DFT results

Formula & Space group & Theory & Result & expt. \\
\hline
GaZnRh$_{4}$Li$_{2}$ & P4/mmm & DFT-r2SCAN & net magnetization 0.0 μ_B/atom & - \\
CdMgS$_{2}$ & F$\bar{4}$3m & DD-RSH-CAM with spin-orbit coupling & calculated VBM–CBM gap 3.8 eV & - \\
Ga$_{2}$Mn$_{2}$Th & I4/mmm & DFT-r2SCAN & volume 19 Å3/atom & - \\
HgBaO$_{2}$ & P$\bar{6}$m2 & DFT-HSE06 & calculated direct band gap 4.38 eV & - \\
Cr$_{3}$CN & Cmcm & DFT-r2SCAN & net magnetization 0.0 μ_B/atom & - \\
hexagonal perovskite Fe$_{2}$Ba$_{3}$TeO$_{9}$ & - & r2SCAN+U & net magnetization 0.0 μ_B/atom & - \\
cubic YKRb$_{2}$F$_{6}$ & - & DFT-HSE06 & E$_{form}$ -3.4 eV atom⁻¹ & - \\
FeMoO4 & I41md & r2SCAN+U & ρ 5.47 g/cc; energy relative to competing phases 64 meV per atom & FeMoO4 (β (MnMoO4 type, monoclinic), C2/m): density = 4.368 g/cm³ (X-ray density) \\